PBEsol gives the Σ3 (111) symmetric tilt grain boundary about the [1-10] axis in CsCl-type NiAl, with Ti substituting for Ni (GB solute coverage = 1.76 atoms nm⁻²) (remark: not checked against measurements) a lowest segregation energy relative to the same kind of site in bulk NiAl (negative if bound) of -0.69 eV.